DFT results

RuFe2AlC (space group P4/mmm) was studied in MACE-MPA-0 (machine-learned potential), where its bulk modulus B equals 182 GPa.
Within DFT-PBEsol, NbS (space group P-6m2) (+2.25% biaxial strain in the (0001) plane) is found to have a density of states within about 0.2 eV of the Fermi energy of 0.633 states/eV per atom, an average Fermi velocity of 5.474 10⁵ m/s, an E_strain of 14.81 meV per atom and an average in-plane stress (tensile positive) of 6.740 GPa.